crystal; space group; system; theory; result; experimental value
intermetallic Sc₂Pd₂Pb; #127; -; r2SCAN; E_f -0.8 eV per atom; -
intermetallic Y₂MgCo; #31; -; PBE; total magnetic moment per atom 0.0 μ_B/atom; -
TlAuI2; I41/amd; -; r2SCAN; E_f -0.3 eV per atom; -
Co3Fe3O8; Cm; -; r2SCAN; "largest atomic magnetic moment 3.79 μ_B; volume magnetization μ0M 0.41 T; energy change from FM to the most stable non-FM ordering -206 meV per magnetic atom"; -
LuZnGaO4; R3m; -; HSE06; calculated VBM–CBM gap 4.0 eV; -
strontium magnesium antimonide SrMgSb₂; #44; -; r2SCAN; "mass per unit volume 4.86 g/cm³; E_hull (compound itself excluded from the hull) 25 meV/atom; atomization energy per atom 3.02 eV per atom; density of states at the Fermi level 0.047 per eV per atom"; -
lutetium zinc zirconium oxide Lu₂ZnZrO₆; #14; -; HSE06; total magnetic moment per atom 0.0 μ_B/atom; -
Si₂I₃Br₂; #2; -; HSE06; calculated VBM–CBM gap 3.2 eV; -
vanadium chromium phosphide V₂CrP₃; #182; double counting: fixed, kelvin: 600; PBEsol+DMFT at 600 K with a fixed double counting, paramagnetic; "DMFT gap in the paramagnetic phase 0.0 eV; correlation-induced mass enhancement calculated with DMFT 1.2; Sommerfeld coefficient γ per formula unit from DMFT 9.7 mJ/(mol K²); maximum persistent local magnetic moment along one axis in the paramagnetic state (DMFT) 0.2 μ_B; maximum instantaneous local moment along a single axis (DMFT) 1.89 μ_B"; -
platinum boride Pt₃B₂; #60; -; r2SCAN; "rigidity modulus 35 GPa; Young's modulus 100 GPa"; -
tungsten iridium boride W₂IrB₂; #71; -; r2SCAN; E_f -0.3 eV per atom; -
LiMn₂SbTe; #99; -; r2SCAN; total magnetic moment per atom 0.0 μ_B/atom; -
C40 CrSi2; P6222; -; PBE; "mass per unit volume 5.04 g/cm³; E_hull (compound itself excluded from the hull) 13 meV/atom; atomization energy per atom 4.77 eV per atom"; density = 5 g/cm³ (C40, pycnometry)
K₃Na₂Se₄I; #166; -; r2SCAN+rVV10; "mass per unit volume 3.11 g/cm³; atomization energy per atom 2.89 eV per atom"; -
lithium manganese tin oxide LiMnSn₂O₆; #12; -; r2SCAN+U; "largest atomic magnetic moment 3.38 μ_B; volume magnetization μ0M 0.00 T; energy change from FM to the most stable non-FM ordering -4 meV per magnetic atom"; -
manganese dioxide; #10; compare: structure; RPBE against the same structure; ΔE (RPBE) relative to the lower-lying structure in the trial report -9 meV/atom; -
Ba₃VSiO₇; #4; -; r2SCAN+U; E_f -3.1 eV per atom; -
rubidium sodium platinum carbide RbNa₃Pt₂C₄; #164; -; r2SCAN+rVV10; "rigidity modulus 22 GPa; Young's modulus 58 GPa"; -
barium antimonide Ba₂Sb; #139; -; r2SCAN+rVV10; "rigidity modulus 17 GPa; Young's modulus 41 GPa"; -
strontium nickel fluoride SrNi₂F₆; #225; -; r2SCAN linear response, mean field; T_N^MFA (linear response) 459 K; -
nickel manganese scandium oxide NiMnSc₂O₆; #14; -; r2SCAN+U; E_f -2.8 eV per atom; -
lithium tantalum oxide Li₄Ta₂O₇; #139; -; r2SCAN; E_f -2.7 eV per atom; -
intermetallic La₃Ni; #62; -; PBE; "mass per unit volume 6.50 g/cm³; E_hull (compound itself excluded from the hull) 2 meV/atom; atomization energy per atom 4.55 eV per atom; density of states at the Fermi level 1.16 per eV per atom"; -
Mg(ClO4)(O2); F222; -; r2SCAN; E_f -0.6 eV per atom; -
EuB₂O₃F₂; #147; -; r2SCAN; E_f -3.1 eV per atom; -
thorium manganese tin carbide ThMn₂SnC; #63; -; r2SCAN; "largest atomic magnetic moment 2.98 μ_B; volume magnetization μ0M 0.00 T; abs((N_↑ − N_↓)/(N_↑ + N_↓)) at EF 0.0 %; energy change from FM to the most stable non-FM ordering -165 meV per magnetic atom"; -
O3-type NaVS₂; -; -; r2SCAN; "largest atomic magnetic moment 1.68 μ_B; volume magnetization μ0M 0.00 T; energy change from FM to the most stable non-FM ordering -11 meV per magnetic atom"; -
brannerite-type magnesium metavanadate; #12; -; HSE06; calculated VBM–CBM gap 4.1 eV; -
Al₂Si₂O₅F₄; #8; -; DD-r2SCANH; Eg^dir − Eg (DD-r2SCANH) 0.05 eV; -
gadolinium ruthenium aluminum germanide GdRuAl₄Ge₂; #166; -; r2SCAN; "mass per unit volume 5.52 g/cm³; E_hull (compound itself excluded from the hull) 72 meV/atom; atomization energy per atom 4.57 eV per atom; density of states at the Fermi level 0.17 per eV per atom"; -
lead zirconium tin oxide Pb₂ZrSnO₆; #146; -; r2SCANh; E_f -2.2 eV per atom; -
manganese orthoborate; #58; -; HSE06; E_f -2.2 eV per atom; -